Simulation summary

crystal & system & method & remark & result \\
\hline
amorphous Si3N4 with 4.3 NH2 and 4.3 NH per nm² & (cyclopentadienyl)tris(dimethylamido)hafnium adsorbed on a full inhibitor layer of pivalic acid (bound by tBuCOOH + NH2* → C5H9O2* + NH3; 3.4 per nm²), less one molecule per cell,, 1.16 nm² cell & transition-state theory on ωB97M-V//r2SCAN+rVV10 & not checked against measurements; one patch of a glass that a learned potential made; the slab has a lower form; with estimated vibrations & molecular desorption activation energy from the local Arrhenius slope at 250 °C 0.81 eV; log10 k_des (k_des in s⁻¹) for desorption of the intact molecule at 150 °C 9.5; log10 k_des (k_des in s⁻¹) for desorption of the intact molecule at 250 °C 11.3; log10 k_des (k_des in s⁻¹) for desorption of the intact molecule at 350 °C 12.6 \\
gaseous ZrCp2Cl2 & name: dichlorobis(cyclopentadienyl)zirconium & binary-encounter-Bethe (BEB) theory on Hartree-Fock orbitals with an ωB97M-V threshold & not checked against measurements; Hartree-Fock's electronic state may differ from DFT's & Maxwellian EII rate coefficient at kT_e = 2 eV 9.2e-16 m³/s; Maxwellian EII rate coefficient at kT_e = 3 eV 6.9e-15 m³/s; Maxwellian EII rate coefficient at kT_e = 5 eV 4.3e-14 m³/s; Maxwellian EII rate coefficient at kT_e = 10 eV 2.2e-13 m³/s \\
Mg at a Σ = 13 (510)[001] symmetric tilt GB in body-centred cubic Mo & 0.76 nm² per solute atom & PBEsol & the same calculation in r2SCAN missed its lab check & E_seg,min (from a bulk Mo substitutional site, negative if bound) -0.77 eV \\
reaction Ru(tmm)(CO)2* → Ru(tmm)(CO)* + CO* on Ru/Si-terminated CsCl-type RuSi(110) & tmm: trimethylenemethane & optB88-vdW//rev-vdW-DF2 & this method puts whole depositions too far uphill & reaction energy with each species adsorbed separately -0.27 eV \\
hexagonal MoSi2(10-11) surface (Si-terminated) containing one Cu-on-Mo point defect at a depth of 4.6 Å & - & rev-vdW-DF2 & - & vertical position of Cu above the clean surface's outermost atoms -4.65 angstrom; off-site relaxation distance of copper 0.15 angstrom; Cu–Si nearest-neighbour distance 2.53 angstrom; Cu–Mo nearest-neighbour distance 3.04 angstrom; net Bader charge of Cu 0.01 e; max. host atom displacement 0.14 angstrom \\
SiOCH, modeled as methylated amorphous SiO2 with 2.8 Si-CH3 and 1.4 OH per nm² & H2 adsorbed on a full inhibitor layer of CF3COOH (bound by CF3COOH + OH* → C2O2F3* + H2O; 0.7 per nm²), A = 1.45 nm² per cell & transition-state theory on r2SCAN+rVV10 & this method missed its lab check on layers' densities and losses; one patch of a glass that a learned potential made; the slab may have a lower form & log₁₀ of the Arrhenius prefactor for desorption of the intact molecule, in s⁻¹, at 250 °C 12.0; log10 k_des (k_des in s⁻¹) for desorption of the intact molecule at 150 °C 12.1; log10 k_des (k_des in s⁻¹) for desorption of the intact molecule at 250 °C 12.1; log10 k_des (k_des in s⁻¹) for desorption of the intact molecule at 350 °C 12.1; log10 k_des (k_des in s⁻¹) for desorption of the intact molecule at 450 °C 12.1 \\
aqueous conversion of C5H8O2 (singlet, protonated at C) to C5H8O2 (singlet, closed by a hydrogen bond from an acidic OH to another of its oxygens, protonated at carbonyl O) & ligand, in any protonation state: acetylacetonate & ωB97M-V/SMD//B3LYP-D4 with no outer waters & not checked against measurements & ΔG° at 25 °C 3.9 kJ mol⁻¹ \\
amorphous In-Ga-Zn-O (In:Ga:Zn = 2:1:1) & In atom (bonded to 4 O; to 5 O without the defect; 2.68 Å from the defect) at an O vacancy (charge 0; the missing O was bonded to 4 In; nearest metals In at 1.7 Å, In at 1.9 Å, In at 2.4 Å, In at 2.7 Å and In at 3.6 Å) & r2SCAN & not checked against measurements; a learned potential made the glass; with the core hole its sign may differ & initial-state In 1s core-level binding energy shift relative to the In average in the defect-free film 0.30 eV; initial-state contribution to the In 1s binding energy shift, referenced to the same atom with no defect present 0.07 eV \\